{"formula": "amorphous InGaZnO4 (a-InGaZnO4)", "case": "Zn atom (bonded to 5 O at 1.98 to 2.15 Å), defect-free, melt-quenched sample 6", "xc": "r2SCAN with semicore states", "remark": "such values missed their lab check; a learned potential made the glass", "QCC C_Q for Zn-67 [MHz]": 15.4}
{"formula": "(0001)-oriented α-quartz SiO2 taken from a bare surface of siloxane bridges to a loading of 3.5 adsorbed HF per nm²", "case": "A = 1.44 nm² per surface cell", "xc": "r2SCAN+rVV10", "remark": "a rebuilt layer, which a real surface needn't reach; from a provisional projection", "mean ICOHP in the starting surface of the silicon–oxygen back bonds that remain intact, surface Si subsequently bonded to 1 added F [eV]": -9.16, "final-state average ICOHP of the unbroken back bonds to O of surface Si atoms having 1 added F neighbours [eV]": -9.26}